Simulation summary

orthorhombic CaGa4Sc2 in Immm was studied in DFT (r2SCAN), where its bare Drude plasma energy equals 3.46 eV, its lowest unscreened intraband plasma energy over electric-field directions equals 2.38 eV, its lowest plasmon energy ħω_pl equals 13.95 eV, its plasmonic FOM (−Re ε/Im ε) at 633 nm equals 0.15, its solar absorptance of an opaque sample equals 47 % and its daylight transmittance of a 10 nm film equals 36 %.
monoclinic PdY2Zn in P21/m was studied in DFT (r2SCAN), where its reflectance (λ = 450 nm) equals 44 %, its reflectance (λ = 550 nm) equals 55 %, its reflectance (λ = 633 nm) equals 61 % and its reflectance (λ = 650 nm) equals 62 %.
trigonal Cl6PbRbTm in P312 was studied in r2SCAN+rVV10 shifted to the HSE06 gap (remark: 4f levels left out), where its direct-transition absorption onset at α = 1 × 10⁴ cm⁻¹ equals 5.63 eV, its calculated offset of the absorption onset above the band gap equals 0.13 eV, its direct-transition absorption onset at α = 10 × 10⁴ cm⁻¹ equals 5.67 eV, its α_direct at λ = 589 nm equals 0.00 per μm and its ideal solar conversion efficiency of a 0.5 micron thick PV cell without phonon-assisted absorption equals 0.0 %.
CaRuB in P-6m2 was studied in DFT (r2SCAN), where its width of the hyperbolic region equals 0.47 eV and its average imaginary part of the interband relative permittivity (800–2500 nm) equals 5.0.
monoclinic CoIrSc4 in C2/c was studied in DFT (r2SCAN), where its mean atomic volume equals 19.7 Å³ per atom.
trigonal CaCu2Ga2La in P-3m1 was studied in DFT (r2SCAN), where its perceptual lightness L* equals 83, its CIELAB a* equals 5, its CIELAB b* equals 15 and its C* value in CIELAB color space equals 16.
monoclinic Bi2FInS4 in C2/m was studied in DFT (r2SCAN), where its Vzz at the Bi nucleus equals -27.8 ×10²¹ V/m², its EFG asymmetry parameter η at the Bi site equals 0.50, its magnitude of the Bi quadrupole coupling constant equals 284 MHz, its highest-frequency Bi NQR line equals 46.4 MHz, its Vzz at the In nucleus equals -10.8 ×10²¹ V/m² and its EFG asymmetry parameter η at the In site equals 0.08.
orthorhombic Pd5Pt in Cmmm was studied in DFT (r2SCAN), where its bare Drude plasma energy equals 6.57 eV, its lowest unscreened intraband plasma energy over electric-field directions equals 6.47 eV, its lowest plasmon energy ħω_pl equals 7.65 eV, its plasmonic FOM (−Re ε/Im ε) at 633 nm equals 0.99, its solar absorptance of an opaque sample equals 23 % and its daylight transmittance of a 10 nm film equals 21 %.
triclinic C24H24MnN6O8S2 in P-1 was studied in r2SCAN+rVV10, where its density-of-states mass of conduction electrons equals 4.8 m_e, its effective density of states at the conduction band edge at room temperature equals 2.7e+20 cm^-3, its CB1–CB2 separation within the CBM spin channel equals 0.07 eV, its spin splitting between the conduction band edges equals 0.03 eV, its effective hole mass equals 2.0 m_e and its hole DOS mass mdh equals 2.1 m_e.
Within r2SCAN+U, MoP2O7 in P21/c is found to have a largest sphere-integrated spin magnetisation of 1.12 μ_B and an energy by which the best altermagnetic configuration is favored over the best non-altermagnetic one of -2.8 meV per magnetic atom.
monoclinic AgBr6O2W2 in Cm was studied in r2SCAN+U+rVV10, where its magnitude of ms(W) with SOC equals 0.66 μ_B and its magnitude of ms(O) with SOC equals 0.13 μ_B.
Within r2SCAN+U, tetragonal CoLaO4Sr in I4mm is found to have an average Bader volume of Sr of 15.5 Å3, an average Bader volume of La of 17.7 Å3, an average Bader volume of Co of 7.1 Å3 and an average Bader volume of O of 12.2 Å3.
hexagonal PtSb2Sr6 in P-62m was studied in r2SCAN+rVV10, where its volume magnetization μ0M equals 0.030 T and its spin polarisation at the Fermi level equals -50 %.
Within DFT (r2SCAN), orthorhombic CuFe2Ni in Pmmm is found to have an ε2 at 3 eV excluding the intraband (Drude) term of 14 and an ε2 at 5 eV excluding the intraband (Drude) term of 6.2.
Within DFT (r2SCAN), tetragonal NbPd9Sn2 in P4/mmm is found to have a Bader partial charge averaged over Nb sites of 1.54 e, a Bader partial charge averaged over Pd sites of -0.35 e and a Bader partial charge averaged over Sn sites of 0.81 e.
Within r2SCAN+rVV10 shifted to the HSE06 gap, triclinic C16H16N2OS in P-1 is found to have a direct-transition absorption onset at α = 1 × 10⁴ cm⁻¹ of 3.50 eV, a calculated offset of the absorption onset above the band gap of 0.22 eV, a direct-transition absorption onset at α = 10 × 10⁴ cm⁻¹ of 3.59 eV, an α_direct at λ = 589 nm of 0.00 per μm and an ideal solar conversion efficiency of a 0.5 micron thick PV cell without phonon-assisted absorption of 1.2 %.
tetragonal As2FeZr in P4/nmm was studied in DFT (r2SCAN), where its electronic density of states at the Fermi level N(EF) equals 0.44 per eV per atom.
Within r2SCAN+U+rVV10, trigonal Cl6Fr3Mo in P-31c is found to have a volume magnetization μ0M of 0.085 T.
Within DFT (r2SCAN), hexagonal Al3Mg3PtSn2 in P-62m is found to have an average Bader volume of Mg of 6.8 Å3, an average Bader volume of Pt of 41.3 Å3, an average Bader volume of Al of 10.8 Å3 and an average Bader volume of Sn of 42.5 Å3.
monoclinic GdO3V in Pc was studied in r2SCAN+U, where its heat of formation equals -3.04 eV/atom.
Within DFT (r2SCAN), monoclinic BiCa2O6Rb3 in C2/m is found to have a rubidium 4p occupation number per atom of 6.0, a normalized first moment of the occupied Rb 4p projected density of states about the VBM of -9.86 eV, a bismuth 6s occupation number per atom of 1.0, a normalized first moment of the occupied Bi 6s projected density of states about the VBM of -7.87 eV, a bismuth 6p occupation number per atom of 1.2 and a normalized first moment of the occupied Bi 6p projected density of states about the VBM of -2.96 eV.
orthorhombic BrCl5Cu4 in Pmmn was studied in r2SCAN+U, where its site-resolved magnetic moment (Br) equals 0.08 μ_B.
Mo2RhIr5 in Amm2 was studied in DFT (r2SCAN), where its Bader partial charge averaged over Mo sites equals 1.18 e, its Bader partial charge averaged over Rh sites equals -0.19 e and its Bader partial charge averaged over Ir sites equals -0.44 e.
trigonal CScSeZr in P-3m1 was studied in DFT (r2SCAN), where its unscreened plasma frequency equals 2.55 eV, its root-mean-square Fermi velocity equals 4.18 ×10⁵ m/s, its electrical resistivity times electron MFP equals 33.6 ×10⁻¹⁶ Ω m², its minimum plasma frequency equals 0.70 eV, its largest principal plasma frequency equals 3.09 eV and its resistivity × MFP along the best axis equals 23.0 ×10⁻¹⁶ Ω m².